Crystal; System; Functional; Remark; C_Q(¹¹⁵In) [MHz]; Electric field gradient asymmetry parameter
amorphous InGaZnO4; "In atom (bonded to 4 O; 3.51 Å from the defect) at interstitial H (charge -1; as H on metal; nearest metals In at 1.7 Å, Ga at 1.9 Å, Ga at 2.9 Å, In at 3.4 Å and In at 3.5 Å)"; r²SCAN; "such values missed their lab check, which had only other elements; a learned potential made the glass; usually not the lowest form at this charge"; 255; 0.72